## E-phase TiNiSi
DFT-PBE results
density of states within about 0.4 eV of the Fermi level: 0.532 states/eV per atom